First-principles data

formula; case; functional; remark; result
0.781 at.% V-substituted Ge (Fd-3m, impurity density 3.4×10²⁰ cm⁻³); periodically doped with neutral impurities, r2SCAN cell parameters from before doping, excluding SOC, CB edge read at the L point; LAK on r²SCAN geometries; the same calculation in HSE06 missed its lab check; "calculated change in Eg on adding as many holes to the undoped host in jellium 0.002 eV; optical gap widening in a charged cell of the undoped host with as many holes and a uniform negative background 0.402 eV; optical effective mass m*_opt of the dopant-free host with as many holes and a uniform neutralizing background 0.279 m_e; unscreened plasma energy of the pristine host with as many holes and a uniform compensating background charge 1.30 eV"
AlAs (space group F-43m) doped with Zn to 1.4×10²¹ cm⁻³ (6.25% substitution of Al); periodic neutral impurities, r2SCAN lattice of the undoped host, spin-orbit coupling neglected; DFT-r2SCAN; the same calculation in HSE06 missed its lab check; "calculated change in Eg on adding as many holes to the undoped host in jellium 0.049 eV; optical effective mass m*_opt of the dopant-free host with as many holes and a uniform neutralizing background 0.583 m_e; unscreened plasma energy of the pristine host with as many holes and a uniform compensating background charge 1.80 eV"